* AlLiSi2O6 (C222), neutral interstitial Al, simulation box of 40 atoms: optB88-vdW M_tot per cell 1 μ_B, max. atomic spin moment ms 0.098 μ_B
* Ga2Nb2Ti, (100) film, roughly 14 angstroms thick, using the ordered phase's crystallographic axes, outermost gallium atoms replaced by germanium: HSE06 magnetic moment per atom 0.2 μB/atom
* (11-20) PdPt surface (P-6m2), t_film = 6.8 Å: HSE12 (remark: doubtful) electronic density of states near the Fermi level (within about 0.2 eV) 0.751 states/eV per atom
* (1 0 1) PtIr8 surface (I4/mmm), t_film = 13.9 Å: r²SCAN E_vac − EF 5.3 eV